Computed values

Calculations on MoHfSe2Te2 [P-6m2, no. 187] with optB88-vdW yield a D(E) averaged from about 0.2 eV below to about 0.2 eV above E_F of 0.410 states/eV per atom. With DFT (PBEsol), we obtain for Sr2GeS4 [P2_1/m, no. 11] an atomic volume of 24 A^3/atom. With PET-MAD-S 1.6 (machine-learned potential), we obtain for CsRb2NaF4 [Imm2] an atomic volume of 22 A^3/atom. Calculations on ilmenite SnCdO3 [R-3, no. 148] (-2.4% biaxial strain in the (10-10) plane) with r2SCAN meta-GGA yield an atomic volume of 13 A^3/atom. With PET-OMat-S+D3(BJ) (machine-learned potential), we obtain for AgAlSnS4 [I-4] a single-crystal elastic constant C44 of 22.82 GPa, a Poisson's ratio (Voigt–Reuss–Hill average) of 0.310, a longitudinal wave velocity of the polycrystalline aggregate of 3.792 km s⁻¹, a polycrystalline transverse sound velocity of 1.990 km s⁻¹ and a Θ_D (elastic) of 232.5 K. With r2SCAN meta-GGA, we obtain for GaMg2Si [Amm2, no. 38] (-1.5% uniaxial strain along [100]) an atomic volume of 19 A^3/atom. Calculations on Mg2Zn2SeTe3 [R3m, no. 160] with PET-OMat-S (machine-learned potential) yield an E_f of -0.7 eV/atom. Calculations on YZrIr2Al [I-4m2] (-2.4% uniaxial strain along [001]) with r2SCAN meta-GGA (remark: without LO-TO splitting) yield a highest-frequency Γ mode without LO–TO splitting of 327 1/cm. Calculations on SnZnAu2S3Te [Cm, no. 8] (on the lattice of Au2CdSnS3Te) with r2SCAN meta-GGA yield an average nearest-neighbor distance of 2.416 Å and a mean Zn-site bond distance (CN = 4) of 2.503 Å. With GW (G0W0 from r2SCAN), we obtain for PtTl2Br4Cl2 [I4/mmm, no. 139] a calculated E_g of 2.9 eV. Calculations on HgK2SiS2Se2 [C2, no. 5] with r2SCAN meta-GGA (remark: without LO-TO splitting) yield a highest-frequency Γ mode without LO–TO splitting of 518 1/cm. Calculations on La2Mg [C2/c, no. 15] with SevenNet-l3i5 (machine-learned potential) (remark: doubtful: it relaxed to a cell whose proportions differ from the given one's by over 8%) yield an atomic volume of 32 A^3/atom. Calculations on Zn3CdS3Te [P3m1, no. 156] with HSE06 hybrid DFT yield a softest optical mode frequency at q = 0 (negative if unstable) of 40.65 1/cm. Calculations on Al7Sb [P-6m2, no. 187] with DFT (PBEsol) (remark: without LO-TO splitting) yield a highest-frequency Γ mode without LO–TO splitting of 277 1/cm. With rev-vdW-DF2, we obtain for Sr2SCl2 [P-3m1] an electron effective mass m* of 0.58 m_e. Calculations on In4NPSbAs [I-4, no. 82] with DFT-LDA yield an E_f of -0.1 eV/atom.